r²SCAN gives ZnIn3AsSe4 [R3m] a calculated band gap of 1.48 eV.

r²SCAN+rVV10 gives Bi2O3 [C2/c, monoclinic] a calculated band gap of 2.42 eV. Measurements on Bi2O3 (phase not stated) find a band gap of 2.8 eV (n-type electrode).

HSE06 predicts that zinc blende MnS has a calculated band gap of 3.31 eV.

an optimally tuned hybrid with spin-orbit coupling predicts that Ba2AgScO4 [P4/mmm, tetragonal] has a calculated band gap of 3.68 eV.

HSE06 gives RbCuSe [P-6m2, hexagonal] a calculated band gap of 1.28 eV.

r²SCAN gives ZrNb2C3 [C2/m, monoclinic] a calculated band gap of 0.00 eV.

HSE06 predicts that CdZnInOF5 [P21/c] has a calculated band gap of 3.20 eV.

G0W0 with spin-orbit coupling predicts that TlAuS [Cmce, orthorhombic] has a calculated band gap of 0.74 eV.

HSE06 gives B4AsP3 [Pmn21, orthorhombic] a calculated band gap of 1.68 eV.

HSE06 gives Be3As2 [I-42d, tetragonal] a calculated band gap of 1.11 eV.

r²SCAN predicts that Sc2GeAsO2 [P21/m, monoclinic] has a calculated band gap of 0.00 eV.

r²SCAN predicts that ZrPtGe [F-43m, cubic] has a calculated band gap of 1.35 eV.

r²SCAN gives LuI3 [R-3c, rhombohedral] a calculated band gap of 3.03 eV. Experimentally, LuI3 (R-3) has a band gap of 4.2 eV.

DD-RSH-CAM with spin-orbit coupling predicts that CuAl5S8 [F-43m, cubic] has a calculated band gap of 3.00 eV.

r²SCAN+U gives GeV(BO3)2 [R-3, rhombohedral] a calculated band gap of 2.25 eV.

HSE06 predicts that Sr3Ir2O8 [P-6, hexagonal] has a calculated band gap of 2.29 eV.